Computed values

| Formula | Space group | Functional | Energy of mixing from Si3Ge and Sn3Ge in the C2/m structure [meV/atom] |
|---|---|---|---|
| ordered Sn0.375Si0.375Ge0.25 | #8 | HSE06 | 89.65 |